{"compound": "loss of a C atom from CNH* to the Mo(111) surface, leaving NH* + C*", "method": "rev-vdW-DF2", "remark": "not checked against measurements", "ΔEr (each adsorbed species calculated separately) [eV]": -0.46}
{"compound": "the reaction Ru(EtCp)2* + O* → Ru(cyclo[C(CHCH3)CHCHCHCH])(EtCp)* + OH* on Ru(10-11)", "method": "rev-vdW-DF2", "remark": "this method puts whole depositions too far uphill", "ΔEr (each adsorbed species calculated separately) [eV]": -2.36}
{"compound": "a-SiO2 with a surface OH coverage of 4.1 per nm²", "system": "reaction [C4H11O2Si]* + Ru(tmm)(CO)3 → [C4H11O2Si]Ru(tmm)(CO)2* + CO (Ru(tmm)(CO)3 = tricarbonyl(trimethylenemethane)ruthenium) at a full inhibitor layer of butyltrihydroxysilane (bound by Si(nBu)(OH)3 + H* → SiC4H11O2* + H2O; 2.8 per nm²), supercell area of 1.45 nm²", "method": "optB88-vdW//r2SCAN+rVV10", "remark": "not checked against measurements; one patch of a glass that a learned potential made; the separated products may be too high; the slab has a lower form", "overall reaction energy, separated reactants to separated products [eV]": 0.70}